{"formula": "diffusion of Cu_i along the (101̄2) twin interface in TaN (WC type)", "xc": "RPBE", "remark": "not checked against measurements", "diffusion barrier along [12̄10] [eV]": 0.39, "diffusion barrier along [101̄1̄] [eV]": 4.57}
{"formula": "monoclinic ZrO₂", "sg": "P2₁/c, No. 14", "case": "Ga–vacancy defect pair (GaZr–VO), charge 0, spin 1/2, on the O site with 3 Zr at a mean 2.09 Å, about C1 symmetry, nucleus: Zr with 7 O at 2.06 to 2.29 Å, 3.4 Å from the atom with the most spin", "xc": "PBEsol on HSE06 geometries", "remark": "this charge is never the stable one", "N↑ − N↓ in the atom's Voronoi cell [electrons]": 0.008}
{"formula": "Zn_1 on Zr(0001)", "xc": "transition-state theory on r2SCAN+rVV10 with PBEsol's prefactor", "remark": "this method missed its lab check on barriers; the slab's magnetism may be an artefact", "per-path rate constant for hopping in the lowest-barrier direction at 25 °C [s⁻¹]": 1e+09, "per-path rate constant for hopping in the lowest-barrier direction at 100 °C [s⁻¹]": 4.8e+09, "per-path rate constant for hopping in the lowest-barrier direction at 250 °C [s⁻¹]": 2.8e+10, "per-path rate constant for hopping in the lowest-barrier direction at 400 °C [s⁻¹]": 7.3e+10}
{"formula": "gaseous MgCl(OEt)", "case": "name: chloro(ethoxo)magnesium", "xc": "binary-encounter-Bethe (BEB) theory on G0W0 levels//ωB97X-D3(BJ)", "remark": "not checked against measurements", "Maxwellian electron-impact ionization rate coefficient at Te = 2 eV [m³/s]": 3.2e-16, "Maxwellian electron-impact ionization rate coefficient at Te = 3 eV [m³/s]": 2.8e-15, "Maxwellian electron-impact ionization rate coefficient at Te = 5 eV [m³/s]": 1.9e-14, "Maxwellian electron-impact ionization rate coefficient at Te = 10 eV [m³/s]": 9.9e-14}
{"formula": "Si–O bond-breaking reaction of the SiO₂ model cluster Si(OH)F₂-OSiH₃ with AcOH in water", "case": "3 further explicit waters, etchant at 1 mol/L, associative path", "xc": "ωB97M-V/SMD//B3LYP-D4", "remark": "this method missed its lab check", "product complex (PC) electronic energy relative to infinitely separated reactants [kJ/mol]": -23.0}
{"formula": "c-Si", "case": "Au–Se defect pair (AuSi–SeSi), charge 0, spin 1/2, about Cs symmetry, nucleus: Si with 4 Si at 2.32 to 2.36 Å, 3.84 Å from the atom with the most spin, mean of 2 alike", "xc": "PBEsol on HSE06 geometries", "remark": "not a gapped ground state in this method; sensitive to the k-mesh", "N↑ − N↓ in the atom's Voronoi cell [electrons]": 0.017}
{"formula": "clean Pt(111)", "case": "N atom (in H3N2; bonded to H and N, and to 2 Pt of the surface) of the adsorbed product of the step N2H4 → NHNH2* + H* (N2H4 dissociates at a bond to H), coverage 0.94 per nm²", "xc": "r2SCAN+rVV10", "remark": "the program warned about the relaxation's electronic state; the product may have lower forms", "bond distance R(N–H) [Å]": 1.02, "N-N bond distance [Å]": 1.44, "d(N–Pt_surf) [Å]": 2.08, "vertical offset Δz from the highest non-H atom of the pre-adsorption surface [Å]": 1.5}
{"formula": "non-crystalline Ga-Zn oxide of metal composition Ga:Zn = 2:1", "case": "Zn atom (bonded to 4 O at 1.94 to 2.08 Å), defect-free, quenched sample 3", "xc": "HSE06 on r2SCAN geometries", "remark": "such values missed their lab check; a learned potential made the glass", "⁶⁷Zn NQCC (C_Q) [MHz]": 13.0}
{"formula": "amorphous oxide with a metal composition of In:Ga:Zn = 4:1:1", "case": "In atom (bonded to 6 O; 3.98 Å from the defect) at an O vacancy (charge +2; the missing O was bonded to 4 In; nearest metals In at 2.2 Å, In at 2.5 Å, In at 2.5 Å, In at 2.6 Å and In at 3.1 Å)", "xc": "LAK on r2SCAN geometries", "remark": "such values missed their lab check, which had only other elements; a learned potential made the glass", "¹¹⁵In NMR quadrupolar coupling parameter C_Q [MHz]": -288}
{"formula": "Mg_1 on Ti(0001)", "xc": "r2SCAN+rVV10", "remark": "this method missed its lab check on barriers", "ΔE_hop, easy direction [eV]": 0.200}
{"formula": "GaN(101̄0) passivated by one NH₂ on each outermost Ga and one H on each outermost N, after replacing 4.1 NH₂ per nm² by F", "case": "removal of one surface atom as GaF3(g), 0.99 nm² cell", "xc": "r2SCAN+rVV10", "remark": "not checked against measurements; an upper bound", "lowest-energy removal cost among the sites examined, any ligands taken off the surface [eV]": 7.54}
{"formula": "Ni at the Σ13 (431)[-111] symmetric tilt grain boundary in fcc Cu", "case": "one solute atom per 0.98 nm²", "xc": "RPBE", "remark": "the same calculation in r2SCAN missed its lab check", "segregation energy at the most stable site, relative to a substitutional site in bulk Cu (negative = favorable segregation) [eV]": 0.02}
{"formula": "α-cristobalite SiO₂(101) surface with 4.9 single silanol groups per nm²", "case": "band of the torsion of OH bonded to Hf (one mode per cell) at the reacting site before the step Hf-O-H* + Zr(NMe2)4 → Hf-O-Zr(NMe2)3* + HNMe2 (earlier: HfCl4 binds at O-H and loses Cl as HCl, then H2O replaces the grafted group's Cl with OH, releasing HCl (three times)), 1.6 nm² cell", "xc": "PBEsol", "remark": "not checked against measurements; less sure, as it couples to atoms that were held", "IR intensity per cell from the dynamic dipole normal to the surface [km/mol]": 12}
{"formula": "C", "sg": "Fd-3m", "case": "S on C's site, neutral", "xc": "r2SCAN + T-matrix", "remark": "not checked against measurements", "lowest phonon scattering resonance frequency (sharp or broad) from phase-shift analysis [THz]": 8.1}
{"formula": "CuAu-I ordered InGaAs2", "sg": "P-4m2", "case": "Si on In's site next to a vacancy of In, an ordered alloy, in its lowest form at each charge", "xc": "r2SCAN", "remark": "one charge would lose its carrier to a band; not checked against measurements", "trap level Et − Ev (-1/-2) [eV]": 0.33, "pressure coefficient of the (-1/-2) charge transition level with respect to the valence band edge [meV/GPa]": 5, "d(EC − ET)/dp, -1/-2 level [meV/GPa]": 91}
{"formula": "Mo(CO)₆(ads) → Mo(CO)₅(ads) + CO(ads) on Mo/Si-terminated t-MoSi₂(110)", "xc": "rev-vdW-DF2", "remark": "this method missed its lab check; DFT didn't follow the whole path; the saddle is mainly another motion than the bond's breaking", "ETS − EIS, with the adsorbed reactant as initial state [eV]": 0.30, "transition-state energy relative to the gas-phase reactant [eV]": -0.85}